First-principles data

6H-PuAl3 by r2SCAN, from the Fermi surface -> mean plasma frequency 1.36 eV
Ir4Zn3Si (I4/mmm) by r2SCAN, from the Fermi surface -> mean plasma frequency 6.59 eV
ScRh2Sn2 (Pmmn) by r2SCAN, from the Fermi surface -> mean plasma frequency 3.80 eV
MnP-type RhSb by r2SCAN, from the Fermi surface -> mean plasma frequency 3.54 eV
SrCu2Al3 (P6/mmm) by r2SCAN, from the Fermi surface -> mean plasma frequency 5.31 eV
LaCu3Al2 (Cmmm) by r2SCAN, from the Fermi surface -> mean plasma frequency 4.96 eV
quaternary Heusler MnCoRhSn (F-43m) by r2SCAN, from the Fermi surface -> mean plasma frequency 5.26 eV
Hf3SiC (Cmcm) by r2SCAN, from the Fermi surface -> mean plasma frequency 4.04 eV
CeCoAl4 (Pmma) by r2SCAN, from the Fermi surface -> mean plasma frequency 1.72 eV
TaRh (Pmma) by r2SCAN, from the Fermi surface -> mean plasma frequency 5.18 eV
Sm2W3Si4 (P21/c) by r2SCAN, from the Fermi surface -> mean plasma frequency 2.15 eV
MnAl2Si (P63/mmc) by r2SCAN, from the Fermi surface -> mean plasma frequency 3.08 eV